Calculated properties

## missing O atom with 2 H atoms added, near the boundary of amorphous HfO2 on amorphous InGaZn4O7, 0.9 Å into the amorphous InGaZn4O7 from interface 2
DFT (r2SCAN) results
remark: one site in one model; binding against interstitial H probably comes from the glass's unlike sites, not an attraction; includes a wider rearrangement of the stack; not checked against measurements
binding energy (positive if bound) relative to 2 separate atoms of interstitial H 5.8 Å into the amorphous InGaZn4O7, Fermi level at mid-gap of amorphous InGaZn4O7: 1.30 eV